ωB97X-D3(BJ) run on product complex of the gas-phase protolysis Ir(MeCp)(chd) + CH3OH → Ir(CH3O)(chd) + MeCpH, singlet; MeCpH: 1-methylcyclopentadiene, chd: 1,3-cyclohexadiene finished: relative entropy at 298 K and 1 bar (vs. separated reactants) = -164.8 J/(mol K), total Hirshfeld charge of the reactant 1 fragment = 0.19 e
transition-state theory on r²SCAN+rVV10 run on a-WO3 with 4.1 OH/nm² (W native oxide model), reaction O-H* + Ru(tmm)(CO)3 → O-Ru(CO)3(tmm·H)* (Ru(tmm)(CO)3 = tricarbonyl(trimethylenemethane)ruthenium) at a full inhibitor layer of acetic acid (bound by AcOH + OH* → C2H3O2* + H2O; 3.4 per nm²), less one molecule per cell,, A = 1.46 nm², P = 10 Pa (remark: not checked against measurements; from a constrained structure, not a true saddle; one patch of a glass that a learned potential made; with estimated vibrations) finished: Arrhenius activation energy Ea with the adsorbed state as initial state, T = 250 °C = 0.89 eV, log10(ν / s⁻¹) of the reaction out of the adsorbed state at 250 °C = 13.0, lg(k/s⁻¹) for the reaction starting from the adsorbed state, 250 °C = 4.4, lg(k_rev/s⁻¹), T = 250 °C = 4.7, lg(rf / s⁻¹) per site, reverse reaction excluded, T = 250 °C = -2.5
HISS run on a Ge dangling bond (backed by three Ge) near the interface of Al2O3 on Ge(001), 0.7 Å into the Ge from interface 1, the upper (001) face of Ge against Al2O3, total charge +1, reaction: Ge-H → bare Ge + H in a nearby bond (remark: one path at one site in one model; the bonds that change differ from those named; an end point may not be fully relaxed; the path dips below its start; not checked against measurements) finished: energy of the initial state relative to the neutral passivated site alone and a hole at the valence edge of Ge = 0.36 eV
r²SCAN ΔSCF on r²SCAN+rVV10 geometries run on silylated SiO2 (α-cristobalite, (101) face) with 2.4 –OSi(CH₃)₃ and 2.4 residual OH per nm², surface O atom (bonded to H and Si, and to Al of the adsorbate; 3.4 Å below the adsorbate-free surface's top heavy atom) beside intact adsorbed AlMe2Cl, adsorbed at a surface density of 0.61 × 10¹⁴ per cm² (remark: its lab check passed, but had no case like this; one of several forms of this termination) finished: EB(O 1s) (adsorbate-free surface E_vac = 0, calibrated to one experimental line) = 539.19 eV, XPS chemical shift of O 1s from the substrate component = 1.92 eV, O 1s XPS shift due to initial-state effects, measured from the substrate's own peak = 1.71 eV, final-state term of ΔEB(O 1s) relative to the substrate peak = 0.21 eV
rev-vdW-DF2 run on *CH2C → *CHC + *H on t-WSi2(112) (tetragonal phase, Si-terminated) finished: TS C···H distance (bond cleavage) = 1.44 Å, magnitude of the imaginary frequency at the transition state in the rigid-slab approximation = 633 cm⁻¹, total net Bader charge of the adsorbed species in the TS geometry = -2.26 e, ZPE correction to the forward barrier = -0.15 eV
rev-vdW-DF2 run on SiI2OC(CH3)(CHC(CH3)(O)) adsorbed on Co/Si-terminated CoSi(100) (remark: an adsorbate has partly split; some starts fell apart, so it may be short-lived) finished: longest carbon-oxygen bond length in the adsorbate = 1.40 Å, O–Si bond length in the adsorbate = 1.71 Å, longest silicon-iodine bond length in the adsorbate = 2.96 Å
hybrid DFT (HSE06) run on β-silicon nitride (P6_3/m), N self-interstitial (N_i), charge +2, spin 1/2, about Cs symmetry, nucleus: Si with 4 N at 1.68 to 1.94 Å, 2.48 Å from the atom with the most spin (remark: the isotropic part lacks core polarization) finished: A_iso(²⁹Si) = -39.5 MHz, anisotropic ²⁹Si hyperfine constant b (A∥ = a + 2b) = -7.93 MHz
r²SCAN-D4/SMD//B3LYP-D4 with 12 explicit outer waters run on ligand substitution in aqueous medium ([WO2(OH)2(H2O)2] + C4H6O6 ⇄ [WO(C4H4O6)(OH)2(H2O)] + 2 H2O), ligand, in any protonation state: L-tartrate (remark: not checked against measurements, and ωB97M-V/SMD's mean absolute error on binding constants is 1.8 log units) finished: logarithm of the equilibrium constant (log_10 K) at 25 °C = 3.3
transition-state theory on optB88-vdW//r²SCAN+rVV10 run on a-TiO2 (4.1 OH/nm²), HfCl4 adsorbed on a full inhibitor layer of trimethoxy(propyl)silane (bound by Si(nPr)(OMe)3 + H* → SiC5H13O2* + CH4O; 2.0 per nm²), less one molecule per cell,, A = 1.46 nm², P = 10 Pa (remark: not checked against measurements; one patch of a glass that a learned potential made; with estimated vibrations) finished: log10 of the equilibrium site occupancy (fraction of sites) by the intact molecule at 250 °C, neglecting reactions = 0.0
HSE06-D3(BJ)//r²SCAN+rVV10 run on hydrogen-terminated 4H-SiC(000-1) surface, neutral N atom on Si's site, calculated in a cell of 0.98 square nanometers (remark: includes a rearrangement of the surface; its k-points omit Γ, so the gap may be too wide; the dopant has lost some of that site's bonds) finished: calculated gap of the thin slab with its surface states (with N in the second atomic layer) = 2.04 eV, highest occupied level of the slab (with N in the second atomic layer, relative to vacuum) = -3.58 eV, lowest unoccupied level of the slab (with N in the second atomic layer, relative to vacuum) = -1.54 eV, calculated gap of the thin slab with its surface states (with N in the fourth atomic layer) = 1.81 eV, highest occupied level of the slab (with N in the fourth atomic layer, relative to vacuum) = -3.60 eV, lowest unoccupied level of the slab (with N in the fourth atomic layer, relative to vacuum) = -1.79 eV
ωB97M-V//PBE0-D3(BJ) run on the gas-phase reaction AlMe2(NEt2) → AlHMe2 + EtN=CHMe (remark: not checked against measurements) finished: ΔH_rxn at 298 K = 165.5 kJ mol⁻¹, free energy change ΔG for the reaction at 298 K, 1 bar = 111 kJ mol⁻¹, free energy change ΔG for the reaction at 500 K, 1 bar = 72 kJ mol⁻¹, free energy change ΔG for the reaction at 700 K, 1 bar = 32 kJ mol⁻¹
rev-vdW-DF2 run on adlayer of MeCp on Al/Sc-terminated Al3Sc(111), 1.16 nm² of surface per periodic cell (remark: not checked against measurements; the surface itself rearranges) finished: average formation energy per adsorbate with respect to CH4 and H2 gases, 3.4 adsorbates/nm² = 5.43 eV
r²SCAN+rVV10//rev-vdW-DF2 run on reaction Rh(cyclo[CCHCHCHCH])(C2H4)2* → Rh(C2H4)2* + cyclo[CCHCHCHCH]* on Si-terminated MnP-type RhSi(011) (axes b < a < c) (remark: the same calculation in rev-vdW-DF2 missed its lab check; the saddle has no imaginary mode on a rigid slab; the barrier may be too low, as DFT didn't follow the whole path) finished: activation energy (Ea) relative to the adsorbed reactant state = 0.99 eV
LC-ωPBE-D3(BJ)/SMD//B3LYP-D4 run on the aqueous cleavage of the In-N bond of In(OH)2(H2O)-NH2 (a cluster model of InN) by H3PO4, 3 further explicit waters, etchant at 1 mol/L, a path on which the metal first binds the new group (remark: this method missed its lab check; the metal has fewer neighbors than in many solids, so may react far more easily than its film; the metal may hold too few waters; ωB97M-V's barriers on metals are below measured ones) finished: ΔG‡ at 25 °C (maximum rise in G from the reactants or any prior minimum) = 63.8 kJ mol⁻¹, log10 of the Eyring rate constant per bond (s⁻¹) at 25 °C and 1 M etchant = 1.6
HSE06 on r²SCAN geometries run on low-density non-crystalline InGaZnO4 (mass density 4.75 g/cm³), Zn atom (bonded to 4 O; 3.19 Å from the defect) at interstitial H (charge -1; as a hydroxyl; nearest metals In at 2.5 Å, Zn at 2.5 Å, In at 2.8 Å, Ga at 2.9 Å and In at 3.0 Å) (remark: such values missed their lab check; a learned potential made the glass; metals trap two of the electrons, and in HSE06 such forms are almost never as stable as charge +1; the sign means little, as η is near 1) finished: C_Q(⁶⁷Zn) = -18.4 MHz
ωB97M-V//ωB97X-D3(BJ) run on the gas-phase dissociation SnHEt3⁻ → SnEt3⁻ + H (remark: not checked against measurements; the ion is at best metastable) finished: dissociation energy (T = 0 K) = 0.91 eV
DD-r²SCAN run on cubic diamond (carbon), Al substitutional neighboring an As substitutional (AlC–AsC), lowest formation energy configuration for each q (remark: the pair may not be bound) finished: relaxation volume of the defect with charge 0 = 20.1 Å^3, biaxial strain coefficient of the formation energy, (001) plane, tensile strain positive, charge state q = 0 = -1050 meV/%, rate of change of the formation energy with uniaxial-stress tensile strain along [110], q = 0, lowest value over orientations = -582 meV/%, highest slope of formation energy vs. tensile strain among defect orientations, uniaxial stress along [110], charge 0 = -457 meV/%
r²SCAN on HSE06 geometries run on 4H-SiC (P63mc), Zn on Si's site, 4H polytype, charge -1, spin 1/2, on the hexagonal site of Si, about Cs symmetry, nucleus: Si with 4 C at 1.86 to 1.90 Å, 1.86 Å from the atom with the most spin, mean of 2 alike finished: spin density integrated over the atom's Voronoi cell = 0.004 electrons
r²SCAN on r²SCAN+rVV10 geometries run on hydroxylated m-HfO2(-111) with terminal and bridging OH coverages of 2.3 and 2.3 nm⁻², Br atom (bonded to H, and to Hf of the surface; donating an H bond to O) of intact adsorbed HBr, adsorbed at a surface density of 0.76 × 10¹⁴ per cm² (remark: at best metastable, as a reacted form is lower) finished: ground-state q_Bader(Br) = -0.35 e, q_Bader(Br) with the core hole (hole charge included) = 0.26 e, increase in the adsorbate's Bader electron population with the core hole (an overestimate of the charge transfer) = 0.21
DFT (r2SCAN) run on t-zirconium oxide, Si incorporated on the O sublattice (SiO) (remark: this charge state isn't settled) finished: local magnetic moment on the Si atom in charge state -3, within its PAW sphere = 0.01 μ_B
rev-vdW-DF2//r²SCAN+rVV10 run on Cu2O(100) with 5.6 bridging OH per nm² (a model of copper's native oxide), reaction Mo(cht)(CO)3 → C10H7MoO3* + H* (by C-H scission; Mo(cht)(CO)3 = tricarbonyl(cycloheptatriene)molybdenum), 1.43 nm² cell (remark: r2SCAN+rVV10 missed its lab check on barriers) finished: activation barrier from the adsorbed state = 1.58 eV, ΔE‡ relative to the separated reactants = 0.81 eV
r²SCAN-D4//ωB97X-D3(BJ) run on the gas-phase dissociation PMe2(OtBu) → PMe(OtBu) + CH3 (remark: not checked against measurements) finished: BDE(0 K) = 2.75 eV
ωB97M(2) with measured sublimation enthalpies run on the reaction MoCl4(g) + N2H4(g) → Mo(s) + N2(g) + 4 HCl(g) (remark: the same calculation in ωB97M-V missed its lab check) finished: heat of reaction at 298 K (ΔH) = -1.29 eV
RPBE run on Cd3 In1 (Pm-3m) (remark: not checked against measurements; the lattice has imaginary phonons at 295 K in one or more functionals) finished: ρλ at constant λ = 9.59 ×10⁻¹⁶ Ω m²
DFT (r2SCAN) run on monoclinic (P21/c) HfO2 with Si on 6.25% of the cation sites, clamped to the polar phase's (111) plane at -2% biaxial strain, in its own lowest orientation, one quasi-random Hf30Si2O64 cell (remark: not checked against measurements; the monoclinic phase is strongly distorted) finished: energy relative to the polar orthorhombic Pca2_1 film = -48.6 meV per formula unit
PW6B95-D3(BJ)//ωB97X-D3(BJ) run on exchange reaction Ga(CH3)3(g) + SiH(CH3)3(g) → GaH(CH3)2(g) + Si(CH3)4(g) (remark: not checked against measurements) finished: ΔrH(298 K) = -12.7 kJ mol⁻¹
DFT (r2SCAN) run on amorphous indium-zinc oxide (1:1 In:Zn), In atom (bonded to 5 O; 3.90 Å from the defect) at an O vacancy (charge +2; the missing O was bonded to 1 In and 3 Zn; nearest metals Zn at 2.3 Å, Zn at 2.3 Å, Zn at 2.5 Å, In at 2.5 Å and Zn at 3.0 Å) (remark: not checked against measurements; a learned potential made the glass; without the cell's charged background, about 0.2 eV higher per unit of positive charge; with the core hole its sign may differ) finished: initial-state In 1s core-level shift (CLS) from the mean In binding energy in the defect-free film = 0.26 eV, defect-induced initial-state shift in the In 1s binding energy of the same atom = 0.23 eV
DFT (r2SCAN) run on tungsten carbide (WC) (P-6m2), structure type WC, shear plane (10-10), shear direction [-12-10], other σij = 0 finished: τ_true(γ = 21%) = 41.8 GPa, τ_true(γ = 24.5%) = 44.3 GPa, τ_true(γ = 28%) = 44.7 GPa, τ_true(γ = 31.5%) = 43.5 GPa
rev-vdW-DF2 run on Ru(CO)5* dissociation into Ru(CO)4* and CO* on Ru(0001) (remark: this method missed its lab check; it probably has a faster way to split; a reactant or product has no intact minimum) finished: saddle-point energy with respect to the gaseous reactant = -4.51 eV
rev-vdW-DF2//r²SCAN+rVV10 run on CF3COOH/a-Si2N2O (surface groups per nm²: 1.7 NH2, 3.4 OH, 3.4 NH), coverage 0.85 per nm², reacted: 1 of its O on 1 Si, 1 of its C on 1 N, inserted into a surface bond, and in the surface 1 Si-N bond opened (remark: not checked against measurements; one small patch, and a learned potential made the glass; the surface is metastable, as it has a lower form; other products may be lower) finished: reactive chemisorption energy, gas-phase reference (negative = exothermic) = -1.13 eV
DFT (r2SCAN) run on Ni2Al3 (P-3m1), Co on Al's site, the 2d Al site finished: relaxation volume in a 180-site supercell = -1.7 Å^3, distance from the point-defect atom to the closest nickel atom = 2.41 Å, Bader charge of the Co defect atom = 0.00 e, on-site magnetic moment of the Co point defect, component along the net moment of the supercell = 1.96 μ_B
r²SCAN+rVV10 run on Ti/1T-TiS2 monolayer with one upper-face S monovacancy (one Ti atom, no substrate), landing site when arriving from above finished: atoms-in-molecules (AIM) charge on Ti = 1.23 e, Ti magnetic moment (Hirshfeld) = 1.23 μ_B, net spin magnetization = 2.07 μ_B, minimum Ti–S separation = 2.30 Å, shortest Ti-Ti distance = 2.81 Å